HfV in No. 187; PET-OMat-S (machine-learned potential) (remark: without LO-TO splitting); top zone-centre optical mode: 227 cm^-1
MoSSe, ultrathin sheet; Stillinger-Weber (force field) (remark: without LO-TO splitting); top zone-centre optical mode: 490 cm^-1
SnBiSbSe4, ultrathin sheet; DFT-PBEsol (remark: without LO-TO splitting); top zone-centre optical mode: 195 cm^-1
HfWO5 in No. 107; MACE-MPA-0 (machine-learned potential) (remark: without LO-TO splitting); top zone-centre optical mode: 924 cm^-1